First-principles data

Within r²SCAN+rVV10, the reaction [C2H3O2]* + HfCp2Cl2 → Cl* + [C2H3O2]Hf(C5H5)2Cl (HfCp2Cl2 = dichlorobis(cyclopentadienyl)hafnium) at a full inhibitor layer of acetic acid (bound by AcOH + OH* → C2H3O2* + H2O; 3.4 per nm²) on amorphous SiO2 with 4.1 OH per 100 Å² of surface (supercell area of 1.45 nm²) (remark: not checked against measurements; a spectator ligand has slipped on or left its metal; from a constrained structure, not a true saddle; one patch of a glass that a learned potential made; the slab has a lower form) is found to have a transition-state energy (relative to the separated reactants) of 1.37 eV and an activation barrier (from the adsorbed state) of 2.30 eV.